Simulation summary

formula; symmetry; case; theory; r2SCAN superconducting coherence length in the clean limit, including any spin-orbit correction [nm]; electron–phonon coupling constant times mean square phonon energy (r2SCAN, including any spin–orbit correction) [meV²]
niobium ditelluride (NbTe2); C2/m; spin-orbit: if heavy; Eliashberg theory (on r2SCAN's linear response, with PBEsol's spin-orbit correction); 130; 133